Simulation summary

CoCuNaS2 (P3m1, #156); r²SCAN; volume: 17.2 Å³ per atom
GaZn2CuTe4 (I-42m, #121); DD-r2SCANH with spin-orbit coupling; calculated band gap: 1.55 eV
Ir2OsLi3 (P63/mmc, #194); r²SCAN; density: 12.32 g/cm³; cohesive energy: 4.63 eV/atom; states at Fermi level: 0.51 per eV per atom
KTiBr3 (Pnma); r2SCAN+rVV10; formation energy: -1.61 eV per atom
WNa3Cl6 (P-31c, #163); r²SCAN; formation energy: -1.62 eV per atom
Ag3NbS4 (I-42m); vdW-DF-cx; magnetic moment: 0.00 μB per atom
TbTlF6 (Amm2, #38), ion: F, by: vacancy, directions: 1; r2SCAN+rVV10 (on a learned potential's structures, which DFT didn't relax again where its forces were small, with any size correction from that potential's own relaxations); migration barrier for F by vacancies: 0.20 eV
TaRbSe3 (Cmc21, #36); r2SCAN+rVV10; magnetic moment: 0.00 μB per atom
KNi2P2 (I4/mmm), compare: structure; LDA against the same structure; energy in LDA above the lower structure in its try's report: 38 meV per atom
Hf2SrBaO6 (I-42m, #121); r²SCAN; formation energy: -3.64 eV per atom
WTa2C (P-3m1, #164); PBE; magnetic moment: 0.00 μB per atom
ScMgSe2 (P-3m1, #164); r²SCAN; volume: 20.6 Å³ per atom